Calculated properties

Formula	Space group	Case	Method	Remark	Result
ordered Ga0.75Al0.25P	P-43m	point defect Ca_Ga, alloy with an ordered atomic arrangement	DFT (r2SCAN)	-	unpaired electrons (charge 0) 1; unpaired electrons (charge -1) 0.0; local moment on the Ca atom (charge 0, in its PAW sphere) 0.04 μB
β-Ga2O3	-	point defect P_O, charge +1, at a 3-fold site of O, Cs symmetry, atom: the defect's P, with 1 O and 3 Ga as neighbours	DFT (r2SCAN)	-	single-atom (Einstein) wavenumber (stiffest axis, with all other atoms held) 486 cm-1; single-atom (Einstein) wavenumber (middle axis, with all other atoms held) 452 cm-1; single-atom (Einstein) wavenumber (softest axis, with all other atoms held) 450 cm-1
silicon (100) surface, initially bare with p(2×2) buckled dimers, with 3.4 × 10¹⁴ I atoms/cm² adsorbed	-	in-plane supercell area: 1.18 nm2	r2SCAN+rVV10	-	number of broken back bonds in the cell 0
PTa	I4_1md	freestanding (001) thin film (t = 0.57 nm), thickness: 4 atomic layers, termination: asymmetric (Ta on top), top-side adsorbate: ordered N at 9 atoms/nm², temperature: 300 K, transport axis: in-plane <100> with the higher conductance	RPBE on rescaled r2SCAN geometries	not checked against measurements	ballistic conductance per width (Fermi level shifted by -0.2 eV) 7.37 G₀/nm; ballistic conductance per width (Fermi level shifted by -0.1 eV) 8.46 G₀/nm; ballistic conductance per width (Fermi level shifted by +0.1 eV) 4.74 G₀/nm; ballistic conductance per width (Fermi level shifted by +0.2 eV) 3.91 G₀/nm
h-BN	-	point defect Mg_B, total spin moment of 1 μB in the 0 charge state and 0 μB in the -1 charge state	DFT (r2SCAN)	it has rearranged away from the named sites; such values missed their lab check	relaxation energy (charge 0, from the geometry of charge -1) 0.48 eV; Huang Rhys factor (charge 0, from the geometry of charge -1) 13; effective phonon energy (charge 0, along the 0/-1 configuration coordinate) 29 meV; relaxation energy (charge -1, from the geometry of charge 0) 0.60 eV; Huang Rhys factor (charge -1, from the geometry of charge 0) 18; effective phonon energy (charge -1, along the 0/-1 configuration coordinate) 27 meV
fluorine interstitial (F_i) in amorphous In-Zn oxide with In:Zn = 1:3	-	mean across sites	hybrid DFT (HSE06)	a learned potential made the glass; not checked against measurements; a lower hop is often missed; one hop doesn't show how mobile it is	lowest single-hop barrier (charge -1, F moves to another place) 0.80 eV
SiO2 on Si(001) (model 3)	-	Si dangling bond (backed by three Si, a centre of the Pb family) near the interface, 0.9 Å into the Si from interface 1, total charge 0, reaction: Si-H + NH3 → Si-NH2 + H2	HISS	one path at one site in one model; not checked against measurements	energy of the initial state relative to the neutral passivated site alone and NH3 in the gas 0.13 eV; energy of the transition state relative to the neutral passivated site alone and NH3 in the gas 1.58 eV; energy of the final state relative to the neutral passivated site alone and NH3 in the gas 0.35 eV
oxygen interstitial in low-density a-InGaZnO4 with a density of 5.53 g cm⁻³	-	where, in charge state 0, a peroxide bond joins an O lying 1.96 Å from Zn and 2.13 Å from In to an O lying 2.18, 2.24 and 2.33 Å from three In atoms	DD-PBE0	a learned potential made the glass; not checked against measurements, and a related check on crystals missed; one site in one model; includes a lasting rearrangement of the glass	transition level below conduction band (0/-2) 1.37 eV
clean GaAs(110)	-	surface As atom (bonded to 3 Ga, and to Ti of the adsorbate; 0.3 Å below the adsorbate-free surface's top heavy atom) beside the adsorbed product of the step TiCl4 → TiCl3* + Cl*, coverage 0.74 × 10¹⁴ cm⁻²	r2SCAN ΔSCF on r2SCAN+rVV10 geometries	its lab check passed, but had no case like this; the product may have lower forms	core-level As 3d5/2 binding-energy shift (relative to the substrate's own line) 0.25 eV; initial-state part of the As 3d5/2 shift (relative to the substrate's own line) 0.13 eV; final-state (screening) part of the As 3d5/2 shift (relative to the substrate's own line) 0.12 eV
AlRh	Pm-3m	Br_i diffusion, rate-limiting transition state for 3D diffusion, Br with 4 Al and 2 Rh neighbors	DFT (r2SCAN)	-	vibrational energy ħω of Br in the fixed host (lower of two modes across the path) 34 meV; vibrational energy ħω of Br in the fixed host (higher of two modes across the path) 42 meV
cubic AsB	-	Si_As-Si_B complex, charge 0, atom: Si with 3 B at 2.01 Å and 1 Si at 2.24 Å, part of the defect	PBEsol ΔSCF on r2SCAN geometries	such values missed their lab check; one k-point can split like atoms by about 0.3 eV; the frozen core may make Si's shifts 10 to 20% too large	core-level Si 2p binding-energy shift (relative to Si on B's site at charge +1) -1.88 eV
sapphire (Al2O3)	-	Ga_Al-Cu_i complex, charge +3, spin 1, about C1 symmetry, nucleus: O with 4 Al at 1.91 to 2.12 Å and 1 Cu at 1.92 Å, 1.92 Å from the atom with the most spin, the lower in isotropic coupling's size of 2 such	r2SCAN on HSE06 geometries	in a test radical the isotropic part was over 25% off the all-electron value	isotropic ¹⁷O hyperfine coupling a -21.6 MHz; axial ¹⁷O hyperfine coupling b (A∥ = a + 2b) -14.7 MHz